DFT results

formula, space group, method, result
Cs2NaCmBr6, Fm-3m, r2SCAN+rVV10, calculated direct gap Eg^dir 3.85 eV
YPdPt2Ge2, P-3m1, r2SCAN, volume-normalised absorption cross-section of a small spherical particle in water over 400–700 nm 23 μm²/μm³; volume-normalised absorption cross-section of a small spherical particle in water over 700–1350 nm 3.8 μm²/μm³
orthorhombic TaV2P, "Cmcm, #63", r2SCAN, incompressibility 227 GPa
orthorhombic Sc4GeCBi, "Cmcm, #63", r2SCAN, calculated electronic band gap 0.00 eV
triclinic CsAuI4O12, "P-1, #2", r2SCAN + SOC, valence-band spin splitting Δv 0.00 meV; coefficient α of the SOC-induced valence-band spin splitting 0.00 eV Å; conduction-band spin splitting Δc 0.00 meV; linear spin-splitting coefficient of the conduction band 0.00 eV Å
orthorhombic Ba2GaSnS5, "Cmc21, #36", r2SCAN+rVV10, shear elastic modulus 19.3 GPa; tensile modulus 50.9 GPa; Poisson ratio (ν) 0.32; theoretical density 4.49 g/cm^3; K 46.1 GPa; universal anisotropy index A^U 2.0
hexagonal Hf4SnPN2, "P-6m2, #187", r2SCAN, "ħω_p (intraband, unscreened) 4.60 eV; smallest principal Drude plasma energy ħω_p 2.84 eV; lowest-energy plasmon 17.10 eV; solar absorptance αs (opaque) 41 %; visible transmittance T_vis at a film thickness of 10 nm 20 %; spectral width of the hyperbolic regime 0.00 eV"
monoclinic ordered Ba0.5Sr0.5CeO3, "P21/m, #11", r2SCAN, energy separation ΔE to the next valence band 0.00 eV